{"formula": "zinc-blende GaP", "sg": "F-43m, no. 216", "case": "vacancy–S defect pair (v_{P}–S_{P})", "xc": "DFT-HSE06", "remark": "S_P–v_P(-1) can rearrange into a lower defect; the host may rearrange around S_P–v_P(-1); S_P–v_P(-2) can rearrange into a lower defect; S_P–v_P can rearrange into a lower defect", "(−1/−2) charge transition level above the VBM [eV]": 2.09, "(−1/−2) charge transition level below the CBM [eV]": 0.15}
{"formula": "BaAl2O(BO3)2", "sg": "R32", "case": "Si on B's site", "xc": "DFT-HSE06", "(+1/0) charge transition level above the VBM [eV]": 3.30, "(+1/0) charge transition level below the CBM [eV]": 3.08, "(0/−1) charge transition level above the VBM [eV]": 4.57, "(0/−1) charge transition level below the CBM [eV]": 1.82}
{"formula": "β-Si3N4", "sg": "P6_3/m, no. 176", "case": "substitutional Mg on the Si site", "xc": "DFT-r2SCAN", "(0/−1) charge transition level above the VBM [eV]": 0.28, "(−1/−2) charge transition level above the VBM [eV]": 0.91}
{"formula": "Bi2Ti4O11", "sg": "C2/c", "case": "O vacancy, site 8f at 0.18 0.26 0.72", "xc": "r2SCAN with HSE06 band edges", "remark": "further charges may be stable", "(+2/0) charge transition level above the VBM [eV]": 2.68, "(+2/0) charge transition level below the CBM [eV]": 0.91}
{"formula": "mercury zinc sulfide HgZn2S3", "sg": "Fdd2, no. 43", "case": "H in an interstitial position", "xc": "DFT-HSE06", "(+1/0) charge transition level above the VBM [eV]": 2.09, "(+1/0) charge transition level below the CBM [eV]": 0.02}
{"formula": "hexagonal La2O3", "sg": "P-3m1, no. 164", "case": "H–Hf defect pair (H_{i}–Hf_{La})", "xc": "PBE0", "remark": "a level of Hf_La–H_i(-1) may be missing", "(0/−1) charge transition level above the VBM [eV]": 5.44}
{"formula": "Ge3SeS2", "sg": "P2_1/m, no. 11", "case": "H in an interstitial position", "xc": "DFT-HSE06", "(+1/−1) charge transition level above the VBM [eV]": 0.48, "(+1/−1) charge transition level below the CBM [eV]": 0.42}
{"formula": "ordered CdSiAs0.5P1.5", "sg": "C2, no. 5", "case": "substitutional In on the Cd site", "xc": "DFT-HSE06", "(+1/0) charge transition level above the VBM [eV]": 1.88, "(+1/0) charge transition level below the CBM [eV]": 0.03}
{"formula": "rutile SnO2", "sg": "P4_2/mnm, no. 136", "case": "substitutional Pd on the Sn site", "xc": "r2SCAN with HSE06 band edges", "remark": "further charges may be stable", "(+1/0) charge transition level above the VBM [eV]": 0.74, "(+1/0) charge transition level below the CBM [eV]": 2.10}
{"formula": "T-YTaO4", "sg": "I41/a", "case": "interstitial Ta", "xc": "DD-RSH-CAM", "remark": "further charges may be stable", "(+5/+4) charge transition level above the VBM [eV]": 3.61, "(+5/+4) charge transition level below the CBM [eV]": 3.76, "(+4/+3) charge transition level above the VBM [eV]": 3.81, "(+4/+3) charge transition level below the CBM [eV]": 3.55, "(+3/+1) charge transition level above the VBM [eV]": 4.69, "(+3/+1) charge transition level below the CBM [eV]": 2.68}
{"formula": "yttrium vanadium oxide YVO4", "sg": "Cmcm, no. 63", "case": "substitutional Cl on the O site, Wyckoff position 8f (0, 0.26, 0.06)", "xc": "r2SCAN with HSE06 band edges", "remark": "further charges may be stable", "(+1/0) charge transition level above the VBM [eV]": 3.38, "(+1/0) charge transition level below the CBM [eV]": 1.50}
{"formula": "LiSi2N3", "sg": "Cmc2_1, no. 36", "case": "native Si interstitial", "xc": "r2SCAN with HSE06 band edges", "(−1/−2) charge transition level above the VBM [eV]": 4.23, "(−1/−2) charge transition level below the CBM [eV]": 2.28, "(−2/−3) charge transition level above the VBM [eV]": 5.62, "(−2/−3) charge transition level below the CBM [eV]": 0.88}
{"formula": "rubidium strontium thorium sulfide Rb2SrThS4", "sg": "P2/m, no. 10", "case": "substitutional Nb on the Th site", "xc": "DFT-HSE06", "(+1/0) charge transition level above the VBM [eV]": 1.44, "(+1/0) charge transition level below the CBM [eV]": 1.77, "(0/−1) charge transition level above the VBM [eV]": 2.54, "(0/−1) charge transition level below the CBM [eV]": 0.67}
{"formula": "GaAg2BSe4", "sg": "I-4, no. 82", "case": "missing B atom", "xc": "r2SCAN with HSE06 band edges", "remark": "further charges may be stable", "(+1/0) charge transition level above the VBM [eV]": 0.29, "(+1/0) charge transition level below the CBM [eV]": 1.64}
{"formula": "ordered Ba0.5Sr0.5AgTeF", "sg": "P4mm, no. 99", "case": "missing Te atom, Wyckoff position 1a (0, 0, 0.81)", "xc": "r2SCAN with HSE06 band edges", "remark": "further charges may be stable", "(+2/0) charge transition level above the VBM [eV]": 0.54, "(+2/0) charge transition level below the CBM [eV]": 1.75, "(0/−1) charge transition level above the VBM [eV]": 1.99, "(0/−1) charge transition level below the CBM [eV]": 0.30, "(−1/−2) charge transition level above the VBM [eV]": 2.15, "(−1/−2) charge transition level below the CBM [eV]": 0.13}
{"formula": "fluorite CaF2", "case": "vacancy–Na defect pair (v_{Ca}–Na_{Ca})", "xc": "DFT-r2SCAN", "remark": "Na_Ca–v_Ca(-3) may not be converged", "(−2/−3) charge transition level above the VBM [eV]": 1.85}
{"formula": "Li4GeO4", "sg": "Cmcm, no. 63", "case": "substitutional Sb on the Ge site", "xc": "DFT-HSE06", "(+1/0) charge transition level above the VBM [eV]": 3.87, "(+1/0) charge transition level below the CBM [eV]": 2.33, "(0/−1) charge transition level above the VBM [eV]": 4.68, "(0/−1) charge transition level below the CBM [eV]": 1.51}
{"formula": "Sb2F7", "sg": "P2_1/m, no. 11", "case": "substitutional Cl on the F site, 4f position, fractional coordinates 0.09, 0.01, 0.78", "xc": "DFT-HSE06", "(+2/0) charge transition level above the VBM [eV]": 1.56, "(+2/0) charge transition level below the CBM [eV]": 3.79}
{"formula": "InSiO3", "sg": "P-31m", "case": "S on O's site", "xc": "DFT-HSE06", "(+2/0) charge transition level above the VBM [eV]": 1.50, "(+2/0) charge transition level below the CBM [eV]": 2.85}
{"formula": "tetragonal ZrO2", "case": "substitutional Ni on the Zr site", "xc": "r2SCAN with HSE06 band edges", "remark": "further charges may be stable", "(−2/−3) charge transition level above the VBM [eV]": 4.84, "(−2/−3) charge transition level below the CBM [eV]": 0.87, "(−3/−4) charge transition level above the VBM [eV]": 5.20, "(−3/−4) charge transition level below the CBM [eV]": 0.51}
{"formula": "CuSbS3", "sg": "R-3, no. 148", "case": "substitutional Si on the Sb site", "xc": "DFT-HSE06", "(+1/−1) charge transition level above the VBM [eV]": 0.19, "(+1/−1) charge transition level below the CBM [eV]": 0.68}
{"formula": "barium magnesium bismuth antimonide Ba2MgBiSb", "sg": "Cmc2_1, no. 36", "case": "substitutional La on the Ba site, Wyckoff position 4a (0, 0.03, 0)", "xc": "DD-RSH-CAM", "remark": "further charges may be stable", "(+1/0) charge transition level above the VBM [eV]": 1.23, "(+1/0) charge transition level below the CBM [eV]": 0.02}
{"formula": "BaAlNbO5", "sg": "C2/c", "case": "Nb vacancy", "xc": "r2SCAN with HSE06 band edges", "remark": "further charges may be stable", "(−3/−5) charge transition level above the VBM [eV]": 2.99, "(−3/−5) charge transition level below the CBM [eV]": 1.49}
{"formula": "MgAs2", "sg": "I4122", "case": "Si on As's site", "xc": "DD-RSH-CAM", "(+1/0) charge transition level above the VBM [eV]": 0.60, "(+1/0) charge transition level below the CBM [eV]": 0.99, "(0/−1) charge transition level above the VBM [eV]": 0.71, "(0/−1) charge transition level below the CBM [eV]": 0.88}
{"formula": "HfO2", "sg": "Pca21", "case": "Zr on Hf's site next to a vacancy of Hf", "xc": "PBE0", "remark": "Zr_Hf–v_Hf(-4) may not be converged; Zr_Hf–v_Hf can rearrange into a lower defect", "(−2/−4) charge transition level above the VBM [eV]": 2.39}
{"formula": "WO3", "sg": "Pbcn", "case": "Cl on O's site, site 8d at 0.22 0.49 0.01", "xc": "DFT-HSE06", "remark": "further charges may be stable", "(+1/0) charge transition level above the VBM [eV]": 2.88, "(+1/0) charge transition level below the CBM [eV]": 0.00}
{"formula": "magnesite (MgCO3)", "case": "substitutional Li on the Mg site", "xc": "DD-RSH-CAM", "remark": "further charges may be stable", "(0/−1) charge transition level above the VBM [eV]": 2.68, "(0/−1) charge transition level below the CBM [eV]": 7.46}
{"formula": "cubic ZrOS", "case": "missing O atom", "xc": "r2SCAN with HSE06 band edges", "remark": "further charges may be stable", "(+2/+1) charge transition level above the VBM [eV]": 1.70, "(+2/+1) charge transition level below the CBM [eV]": 1.84, "(+1/0) charge transition level above the VBM [eV]": 2.26, "(+1/0) charge transition level below the CBM [eV]": 1.28}
{"formula": "strontium gallium tantalum oxide Sr2GaTaO6", "sg": "I4/m, no. 87", "case": "substitutional Si on the Ga site", "xc": "r2SCAN with HSE06 band edges", "remark": "further charges may be stable", "(+1/0) charge transition level above the VBM [eV]": 4.85, "(+1/0) charge transition level below the CBM [eV]": 0.81}
{"formula": "In2AgPSe2", "sg": "I-4m2, no. 119", "case": "missing Se atom", "xc": "DD-RSH-CAM", "(+2/0) charge transition level above the VBM [eV]": 0.43, "(+2/0) charge transition level below the CBM [eV]": 0.68}
{"formula": "Rb2(C6HO4Cl2)2(C6H2O4Cl2)·6H2O", "sg": "P-1, no. 2", "case": "missing C atom, 2i site at (0.48, 0.1, 0.15)", "xc": "r2SCAN+rVV10 with HSE06 band edges", "(+1/0) charge transition level above the VBM [eV]": 0.47, "(+1/0) charge transition level below the CBM [eV]": 1.56}
{"formula": "CuLaTeS", "sg": "P2_1/c, no. 14", "case": "missing Cu atom", "xc": "DFT-HSE06", "(0/−1) charge transition level above the VBM [eV]": 0.01, "(0/−1) charge transition level below the CBM [eV]": 1.05}